Computed values

| Crystal | Case | Functional | Remark | A_iso(¹³⁹La) [MHz] | b(¹³⁹La) (A∥ = a_iso + 2b) [MHz] |
|---|---|---|---|---|---|
| A-type lanthanum oxide | fluorine at the oxygen position paired with silicon at the lanthanum position, charge +1, spin 1/2, on the O site with 6 La at a mean 2.73 Å, about C1 symmetry, nucleus: La with 7 O at 2.34 to 2.79 Å, 3.85 Å from the atom with the most spin | r²SCAN on HSE06 geometries | hardly checked against measurements for such a metal; this charge is never the stable one; the cell is far too small for this state; the orbital term is left out, and may be large; the isotropic part lacks core polarization | 22.1 | -0.39 |